Computed values

Calculations on the (113) surface plane of LaNi3Ge3 (lanthanum nickel germanide) (#12) (no spin) with r2SCAN meta-GGA yield an E_surf of 0.97 J/m2.
With r2SCAN+rVV10, we obtain for the (11-20) surface plane of Bi3InTe6 (bismuth indium telluride) (#160) an E_surf of 0.53 J/m2.
With r2SCAN meta-GGA, we obtain for the (001) Rb2SiO3 surface (#64) an E_surf of 0.26 J/m2.
Calculations on the (100) surface plane of CrTiN2 (chromium titanium nitride) (#141) with r2SCAN meta-GGA yield an E_surf of 1.42 J/m2.
Calculations on the (0001) surface plane of InPa3O8 (indium protactinium oxide) (#166) with r2SCAN+rVV10 (remark: may be polar) yield an E_surf of 1.02 J/m2.
With optB86b-vdW, we obtain for the (0001) TaMoTe2S2 surface (#164) an E_surf of 0.20 J/m2.
Calculations on the (310) Be5Ge2Si3N10 surface (#82) with r2SCAN meta-GGA yield an E_surf of 2.55 J/m2.
Calculations on the (20-1) surface plane of Na2LuBiTe4 (sodium lutetium bismuth telluride) (#13) with r2SCAN+rVV10 yield an E_surf of 0.45 J/m2.
With r2SCAN meta-GGA, we obtain for the (111) surface plane of Ir2ReO6 (iridium rhenium oxide) (#136) an E_surf of 1.83 J/m2.
Calculations on the (101) intermetallic TaCuGa2 surface (#123) with r2SCAN meta-GGA yield an E_surf of 1.79 J/m2.
Calculations on the (0001) surface plane of TlPa3O8 (thallium protactinium oxide) (#166) with r2SCAN+rVV10 (remark: may be polar) yield an E_surf of 1.23 J/m2.
Calculations on the (100) surface of VOs (Pm-3m) with r2SCAN meta-GGA yield an E_surf of 3.09 J/m2.
With r2SCAN+rVV10, we obtain for the (010) surface of PtRuTe4 (P21/c) an E_surf of 0.62 J/m2.
Calculations on the (110) intermetallic Li5IrPd4In6 surface (#216) with r2SCAN+rVV10 yield an E_surf of 1.10 J/m2.
Calculations on the (20-3) surface plane of K6Bi2O (potassium bismuth oxide) (#15) with r2SCAN+rVV10 yield an E_surf of 0.35 J/m2.
Calculations on the (112) surface of Ta2ReAu2 (I4/mmm) with r2SCAN+rVV10 yield an E_surf of 2.30 J/m2.
With r2SCAN meta-GGA, we obtain for the (010) intermetallic Ti4NbOs surface (#12) an E_surf of 2.17 J/m2.
Calculations on the (113) intermetallic TaNb surface (#129) with r2SCAN meta-GGA yield an E_surf of 2.72 J/m2.
Calculations on the (210) surface plane of LiCdAl3As4 (lithium cadmium aluminum arsenide) (#215) with r2SCAN meta-GGA yield an E_surf of 0.90 J/m2.
With r2SCAN meta-GGA, we obtain for the (101) surface plane of AgNi2O4 (silver nickel oxide) (#10) an E_surf of 0.47 J/m2.
With r2SCAN meta-GGA, we obtain for the (0001) surface of Mg13AlTe7Se7 (R3) an E_surf of 0.45 J/m2.
Calculations on the (110) surface plane of RhIr2O6 (rhodium iridium oxide) (#136) with r2SCAN meta-GGA yield an E_surf of 1.70 J/m2.
With r2SCAN meta-GGA, we obtain for the (100) surface plane of BaNb2O6 (barium niobium oxide) (#55) an E_surf of 0.77 J/m2.
With r2SCAN meta-GGA, we obtain for the (12-32) surface of Eu2Pd3Ag14 (R-3m) an E_surf of 1.00 J/m2.